{"compound": "tetragonal BaPd2P", "space_group": "I41/amd, No. 141", "method": "DFT-r2SCAN", "length of lattice vector a [angstrom]": 5.166, "length of lattice vector c [angstrom]": 15.50}
{"compound": "monoclinic Al3B2P4As", "space_group": "Cm, No. 8", "system": "Si incorporated on the Al sublattice (SiAl) (next to 1 As and 3 P), sublattice concentration 1/21", "method": "DFT-r2SCAN", "length of lattice vector a [angstrom]": 12.19, "b lattice parameter [angstrom]": 3.587, "length of lattice vector c [angstrom]": 8.897, "⟨d⟩ from the doped site to its 4 NNs [angstrom]": 2.294, "relative variation of the volume per atom [%]": -0.443}
{"compound": "tetragonal AgAl3P2Te2", "space_group": "P-4m2, No. 115", "method": "DFT-HSE06", "length of lattice vector a [angstrom]": 4.049, "length of lattice vector c [angstrom]": 12.30, "volumetric mass density [g/cm³]": 4.167, "avg. NN distance rNN [angstrom]": 2.503, "avg. distance from P to its 4 NNs [angstrom]": 2.410}
{"compound": "tetragonal Fe3PtPdNi3", "space_group": "P4mm, No. 99", "method": "DFT-r2SCAN", "length of lattice vector a [angstrom]": 3.649, "length of lattice vector c [angstrom]": 7.447}
{"compound": "monoclinic La3IrPt", "space_group": "C2/m, No. 12", "system": "Fe incorporated on the Pt sublattice (FePt), sublattice concentration 1/6", "method": "DFT-r2SCAN", "length of lattice vector a [angstrom]": 15.18, "b lattice parameter [angstrom]": 4.306, "length of lattice vector c [angstrom]": 9.830, "⟨d⟩ from the doped site to its 7 NNs [angstrom]": 2.981, "relative variation of the volume per atom [%]": -1.157}
{"compound": "rhombohedral In2PAs", "space_group": "R3, No. 146", "method": "DFT-r2SCAN", "length of lattice vector a [angstrom]": 10.39, "length of lattice vector c [angstrom]": 12.72}
{"compound": "hexagonal Mn3Ge", "space_group": "P63/mmc, No. 194", "method": "DFT-PBEsol", "length of lattice vector a [angstrom]": 5.085, "length of lattice vector c [angstrom]": 4.105, "lab value": "a = 5.347 Å (D0_19, composition Mn3.4Ge)"}
{"compound": "monoclinic LaPd4Zn7Ga", "space_group": "Cm, No. 8", "system": "distant pair", "method": "DFT-r2SCAN", "length of lattice vector a [angstrom]": 10.37, "b lattice parameter [angstrom]": 8.801, "length of lattice vector c [angstrom]": 10.37, "closest separation of the Ga atom pair [angstrom]": 4.452}
{"compound": "triclinic Zr4N3", "space_group": "P-1, No. 2", "system": "O incorporated on the N sublattice (ON) (site 1 of 2), sublattice concentration 1/12", "method": "DFT-r2SCAN", "length of lattice vector a [angstrom]": 3.265, "b lattice parameter [angstrom]": 5.609, "length of lattice vector c [angstrom]": 5.630, "⟨d⟩ from the doped site to its 6 NNs [angstrom]": 2.337, "relative variation of the volume per atom [%]": -0.065}
{"compound": "tetragonal Y2Sc3In2N7", "space_group": "I4mm, No. 107", "method": "DFT-r2SCAN", "length of lattice vector a [angstrom]": 3.319, "length of lattice vector c [angstrom]": 32.55}
{"compound": "tetragonal Mo3B2", "space_group": "P4/mbm, No. 127", "system": "Zr incorporated on the Mo sublattice (ZrMo) (12-fold site), sublattice concentration 1/18", "method": "DFT-r2SCAN", "length of lattice vector a [angstrom]": 6.044, "length of lattice vector c [angstrom]": 3.167, "⟨d⟩ from the doped site to its 12 NNs [angstrom]": 2.673, "relative variation of the volume per atom [%]": 1.433}
{"compound": "tetragonal Ca2RhPdN", "space_group": "P4/mmm, No. 123", "method": "DFT-r2SCAN", "length of lattice vector a [angstrom]": 4.970, "length of lattice vector c [angstrom]": 3.742}
{"compound": "rhombohedral NaCrSe2", "space_group": "R3m, No. 160", "method": "DFT-r2SCAN", "length of lattice vector a [angstrom]": 3.746, "length of lattice vector c [angstrom]": 20.73}
{"compound": "tetragonal CdZnSn2As4", "space_group": "I-4, No. 82", "system": "Al incorporated on the Zn sublattice (AlZn), sublattice concentration 1/5", "method": "DFT-r2SCAN", "length of lattice vector a [angstrom]": 6.004, "length of lattice vector c [angstrom]": 11.99, "⟨d⟩ from the doped site to its 4 NNs [angstrom]": 2.489, "relative variation of the volume per atom [%]": 0.904}
{"compound": "Pd2In3", "space_group": "P-3m1", "system": "Ir substituting for Pd, 1 in 12", "method": "DFT-r2SCAN", "length of lattice vector a [angstrom]": 4.546, "length of lattice vector c [angstrom]": 5.563, "⟨d⟩ from the doped site to its 11 NNs [angstrom]": 2.878, "relative variation of the volume per atom [%]": -0.195}
{"compound": "triclinic Zr7C2N5", "space_group": "P-1, No. 2", "method": "DFT-r2SCAN", "length of lattice vector a [angstrom]": 3.269, "b lattice parameter [angstrom]": 5.665, "length of lattice vector c [angstrom]": 9.804}
{"compound": "YScZn6", "space_group": "P4/mmm", "method": "DFT-r2SCAN", "length of lattice vector a [angstrom]": 4.528, "length of lattice vector c [angstrom]": 6.503}
{"compound": "A15 V3Ge", "space_group": "Pm-3n", "system": "Cu substituting for V, 1 in 24", "method": "DFT-r2SCAN", "length of lattice vector a [angstrom]": 4.729, "⟨d⟩ from the doped site to its 14 NNs [angstrom]": 2.775, "relative variation of the volume per atom [%]": -0.433}
{"compound": "tetragonal WPt4", "space_group": "I4/m, No. 87", "method": "DFT-r2SCAN", "length of lattice vector a [angstrom]": 6.246, "length of lattice vector c [angstrom]": 3.902, "volumetric mass density [g/cm³]": 21.04, "avg. NN distance rNN [angstrom]": 2.740, "minimum atomic pair distance r_min [angstrom]": 2.736}
{"compound": "monoclinic Sc3In3Ga2N8", "space_group": "C2/m, No. 12", "method": "DFT-r2SCAN", "length of lattice vector a [angstrom]": 9.957, "b lattice parameter [angstrom]": 4.549, "length of lattice vector c [angstrom]": 9.034}
{"compound": "monoclinic Ag2P2O7", "space_group": "C2/m, No. 12", "method": "DFT-r2SCAN", "length of lattice vector a [angstrom]": 7.212, "b lattice parameter [angstrom]": 8.965, "length of lattice vector c [angstrom]": 4.546}
{"compound": "Pd3Pt2NiGe3", "space_group": "Pm", "method": "DFT-r2SCAN", "length of lattice vector a [angstrom]": 6.470, "b lattice parameter [angstrom]": 3.587, "length of lattice vector c [angstrom]": 6.536}
{"compound": "monoclinic BaBOF3", "space_group": "P21/c, No. 14", "system": "H incorporated on the F sublattice (HF) (site 2 of 3), sublattice concentration 1/24", "method": "DFT-HSE06", "length of lattice vector a [angstrom]": 4.695, "b lattice parameter [angstrom]": 15.57, "length of lattice vector c [angstrom]": 4.404, "⟨d⟩ from the doped site to its 14 NNs [angstrom]": 3.051, "relative variation of the volume per atom [%]": 0.147}
{"compound": "trigonal YCu3P2", "space_group": "P-3m1, No. 164", "system": "Zn incorporated on the Cu sublattice (ZnCu) (7-fold site), dopant: Zn, 3.7%", "method": "DFT-PBEsol", "length of lattice vector a [angstrom]": 3.934, "length of lattice vector c [angstrom]": 6.495, "⟨d⟩ from the doped site to its 7 NNs [angstrom]": 2.487, "relative variation of the volume per atom [%]": 0.515}
{"compound": "rhombohedral AgNO3", "space_group": "R-3c, No. 167", "method": "DFT-r2SCAN", "length of lattice vector a [angstrom]": 5.156, "length of lattice vector c [angstrom]": 17.05, "lab value": "a = 5.174, c = 17.018 Å (calcite type (NaNO3 structure), hexagonal cell, 483 K)"}
{"compound": "hexagonal Pt2Sn3", "space_group": "P63/mmc, No. 194", "system": "Rh incorporated on the Pt sublattice (RhPt), dopant: Rh, 25%", "method": "DFT-r2SCAN", "length of lattice vector a [angstrom]": 4.320, "length of lattice vector c [angstrom]": 13.15, "⟨d⟩ from the doped site to its 8 NNs [angstrom]": 2.746, "relative variation of the volume per atom [%]": -1.617}
{"compound": "CdZn2SSe2", "space_group": "C222", "method": "DFT-HSE06", "length of lattice vector a [angstrom]": 3.957, "b lattice parameter [angstrom]": 6.962, "length of lattice vector c [angstrom]": 9.306, "volumetric mass density [g/cm³]": 5.611, "avg. NN distance rNN [angstrom]": 2.493, "avg. distance from Se to its 4 NNs [angstrom]": 2.574}
{"compound": "Sr2ZnO3", "space_group": "C2/c", "method": "DFT-HSE06", "length of lattice vector a [angstrom]": 5.677, "b lattice parameter [angstrom]": 10.86, "length of lattice vector c [angstrom]": 11.86, "volumetric mass density [g/cm³]": 5.256, "avg. NN distance rNN [angstrom]": 2.124, "lattice parameter β (conventional cell) [°]": 93.74}
{"compound": "Sn3ZnO4", "space_group": "Amm2", "system": "Cd substituting for Zn (site 1 of 2), 1 in 4", "method": "r2SCAN+D3(BJ)", "length of lattice vector a [angstrom]": 3.818, "b lattice parameter [angstrom]": 7.530, "length of lattice vector c [angstrom]": 18.84, "⟨d⟩ from the doped site to its 4 NNs [angstrom]": 2.273, "relative variation of the volume per atom [%]": -1.012}
{"compound": "tetragonal Fe5Ir4", "space_group": "I4/mmm, No. 139", "method": "DFT-r2SCAN", "length of lattice vector a [angstrom]": 7.987, "length of lattice vector c [angstrom]": 3.741, "volumetric mass density [g/cm³]": 14.59, "avg. NN distance rNN [angstrom]": 2.640, "minimum atomic pair distance r_min [angstrom]": 2.639}
{"compound": "monoclinic Na2TlAs", "space_group": "P21/m, No. 11", "method": "DFT-r2SCAN", "length of lattice vector a [angstrom]": 6.372, "b lattice parameter [angstrom]": 4.498, "length of lattice vector c [angstrom]": 7.900}
{"compound": "monoclinic NbTeSeI2", "space_group": "C2/m, No. 12", "method": "HSE06+D3", "length of lattice vector a [angstrom]": 7.147, "b lattice parameter [angstrom]": 12.22, "length of lattice vector c [angstrom]": 7.991, "volumetric mass density [g/cm³]": 5.746, "avg. NN distance rNN [angstrom]": 2.691, "lattice parameter β (conventional cell) [°]": 113.6}